We ran GGA-PBE on pyrite-type tin(IV) oxide(0 0 1) (Pa-3, #205) (slab thickness = 10.2 Å) and found that its ionization energy is 7.6 eV. Experimentally, SnO2 (P42/mnm) has an ionisation energy of 7.9 eV (valence band maximum relative to vacuum).
We ran GGA-PBE on ordered NiGe₀.₅Si₀.₅(0 0 1) (P2₁, #4) (slab thickness = 4.6 Å) and found that its work function is 4.4 eV.